Compound & Symmetry & Case & Theory & Remark & Result & measured \\
\hline
SiMe(NMe2)3, 140 °C & - & - & B3LYP-D3(BJ) energies with OrbMol vibrations in transition-state theory & - & log10 of the oxide selectivity 12.7 & - \\
Au3Pt/Pd/Ag(111) at 150 °C & - & - & our DFT code (PBE) & - & normalized first moment of the d-projected DOS -2.93 eV; minimum exchange energy with the second layer -0.05 eV; E_ad of CO -2.11 eV; CO–metal stretching vibration frequency in the atop geometry 511 1/cm; atop CO C-O stretch 2059 1/cm & - \\
LuInS3 & #36 & substitutional phosphorus on the sulfur site (P_S) & the study of a defect (r²SCAN+rVV10, against HSE06's band edges) & - & defect formation energy E_f (E_F at midgap, most favorable chemical potentials) 1.43 eV; defect emission peak energy 1.18 eV; classical energy barrier to non-radiative capture at the defect 0.67 eV & - \\
P-doped Si (35 nm, 2.35×10²⁰ cm⁻³) on B-doped Si (7×10¹⁷ cm⁻³) annealed for 0.001 s at 1220 °C & - & - & r²SCAN solubility by mass action in a pair-diffusion simulation & - & active surface dopant concentration N_s 21.9 10¹⁹ cm⁻³ & - \\
CrTiO5 & P4/n & - & DFT-HSE06 & - & calculated bandgap energy 2.50 eV & - \\
SnS (dopant: Tl, doping density: 10^18.8/cm³, growth: 300 °C at anion share 1) & - & - & VASP (PBEsol with hybrid band edges) & an upper limit & log₁₀(compensating charge density/cm⁻³) 12 & - \\
RbPbSnTe2Cl & #31 & - & HSE06, with faces that a learned potential relaxed and DFT didn't & - & energy of formation of a 5 nm nanocrystal based on surface slabs optimised with an ML potential instead of DFT -0.826 eV atom⁻¹ & - \\
4H-SiC with aluminum doping of 10^20.35 cm⁻³ for a growth temperature of 2000 °C and an anion share of 1 & - & - & VASP (PBEsol) & - & log10 of the free hole concentration p in cm⁻³ 20.35; acceptor ionisation energy 0.160 eV; dopant supersaturation -0.164 eV & - \\
NdCoSi3 & #107 & - & DFT-r2SCAN & 4f moments left out & net spin moment 0.00 μ_B/atom & - \\
LiTl2CoCl6 & #225 & - & r²SCAN+rVV10 & - & formation energy from the elements -1.28 eV atom⁻¹ & - \\
HO–Si(O)–O–Si–CH3 dimers at +0.5% strain & - & - & Quantum ESPRESSO (PBE, equivalent core) & - & O 1s core-level shift 0.48 eV; ΔE_B(Si 2p) of the right atom 1.24 eV & - \\
NV⁻ defect with three side germanium atoms in cubic SiC strained by (−2, −2, 0)% & - & - & our DFT code (PBE) & - & zero-phonon line (ZPL) 1.392 eV; Huang-Rhys factor S 1.59; z-axis Stark dipole moment 1.73 D & - \\
B2 TiZn & - & - & DFT-r2SCAN & - & formation energy from the elements -0.23 eV atom⁻¹ & - \\
Sr3InP3 & #62 & - & DFT-r2SCAN & - & density ρ 4.01 g/cm³; atomization energy per atom 3.72 eV atom⁻¹ & density = 4.06 g/cm³ (orthorhombic, X-ray density) \\
Ca2SbBr & Fm-3m & - & DFT-PBEsol & - & formation energy from the elements -1.28 eV atom⁻¹ & - \\
PdNb2Se6 & C2/m & - & r²SCAN+rVV10 & - & formation energy from the elements -0.80 eV atom⁻¹ & - \\
MgRhCu4 & #65 & - & DFT-r2SCAN & - & V/N 12.7 Å³/atom & - \\
Ca2H2S3 & #166 & - & DFT-PBEsol & - & V/N 19.4 Å³/atom & - \\
10^20.3 cm⁻³ B-doped silicon grown at a temperature of 750 °C & - & - & VASP (PBEsol with hybrid band edges) & - & log10 of the free hole concentration p in cm⁻³ 20.30; log₁₀(compensating charge density/cm⁻³) 13.47; log₁₀ of the solute saturation concentration in cm⁻³ 18.93; dopant supersaturation 0.582 eV & - \\
TiN: the TiN(001) surface with 2 Al added and 1 N removed, structure 6806dd & - & - & our DFT code (PBEsol) & - & energy referenced to the starting point 0.90 eV & - \\
Cd2Nb2O7 & Fd-3m & - & DFT-HSE06 & - & calculated lowest direct bandgap 4.01 eV & - \\
Ho2LuNi2 & #127 & - & DFT-r2SCAN & - & V/N 20.9 Å³/atom & - \\
TbZrSb(0 0 1) slab & #139 & - & RPBE & - & DFT-RPBE adsorption energy E_ads of H -0.27 eV & - \\
InTiSBr5 & #4 & - & r²SCAN+rVV10 & - & calculated bandgap energy 1.80 eV & - \\